DFT results

* rhombohedral Pd₂LaSb [R3̄m, rhombohedral]: r²SCAN color coordinate L* 66, CIELAB a* (+ red, − green) 13, CIE 1976 b* coordinate 4, colour coordinate C* (CIELAB) 14
* tetragonal ZnZr₂Sc [P4mm, tetragonal]: r²SCAN color coordinate L* 77, CIELAB a* (+ red, − green) 4, CIE 1976 b* coordinate 1, colour coordinate C* (CIELAB) 4